With RPBE, we obtain for a lone copper adatom at an A step on Cu(111) whose edge has nickel in every second site (remark: the same calculation in r2SCAN+rVV10 missed its lab check on barriers; the added element's arrangement is assumed) a hopping barrier on the upper terrace of 0.066 eV, a hopping barrier along the step's foot of 0.363 eV, a barrier for descending the step by a hop, from its upper edge of 0.426 eV, a Ehrlich-Schwoebel barrier by a hop (descent saddle less terrace saddle) of 0.243 eV, a barrier for descending the step by exchange, from its upper edge of 0.445 eV and a Ehrlich-Schwoebel barrier by exchange (descent saddle less terrace saddle) of 0.262 eV.